DFT results

1. LiNi2O4 (space group Imma, #74): r2SCAN+U formation energy from the elements -1.23 eV/atom
2. ScC (space group Pnma, #62): DFT-r2SCAN volume per atom 12.4 Å^3/atom
3. FeCo2B (space group Pnma, #62), interstitial chlorine atom: DFT-r2SCAN (remark: with one B atom pushed out of its site, with the framework broken) single-atom chlorine binding energy in the host -4.91 eV
4. Sc5SbTe4 (space group R-3m, #166), (10-11)-oriented surface: DFT-r2SCAN surface energy γ 0.77 J m-2
5. argyrodite Ag7PS6: DFT-r2SCAN formation energy from the elements -0.22 eV/atom
6. HfZrP (space group Pnma, #62): DFT-r2SCAN volume per atom 18.4 Å^3/atom
7. ZrNb2Tc (space group Immm, #71): DFT-r2SCAN volume per atom 17.9 Å^3/atom
8. ErPdGa (space group Pnma, #62): DFT-r2SCAN theoretical density 10.00 g/cm^3, formation energy with respect to competing phases -40 meV per atom, N(EF) 0.52 per eV per atom